{"formula": "Ge7Sb", "sg": "R3m", "xc": "HSE06", "remark": "doubtful: the cell and its end members may not have kept one structure", "energy of mixing from Sb and Ge in the R-3m structure [meV/atom]": 55.20}